DFT results

- Mn2GeTe4 olivine: HSE06 hybrid DFT computed band gap 0.15 eV
- HgS (Pnma), (021) surface: r2SCAN meta-GGA surface energy 0.16 J/m2
- Sn4Sb (I41/a), (1 0 0) surface plane: r2SCAN meta-GGA work function 4.47 eV
- Mo2AsTe4 (P-3m1), temperature: 300: r2SCAN+rVV10 lattice thermal conductivity along c at 300 K by the Boltzmann equation in r2SCAN 1.00 W/(m K)
- MgNb2O4 (R3m): G0W0 from r2SCAN (with r2SCAN's spin-orbit coupling added) computed least direct gap by G0W0 with spin-orbit coupling 1.18 eV, computed excess of the least direct gap over the band gap by G0W0 with spin-orbit coupling 0.00 eV
- Fe6Ga2B (P-62m): r2SCAN meta-GGA shear modulus 78 GPa, Young's modulus 202 GPa
- CsLiMg3Bi2Se (Aem2): HSE06 hybrid DFT computed least direct gap 1.63 eV
- CaNiSn3 (I4mm): r2SCAN meta-GGA formation energy -0.36 eV/atom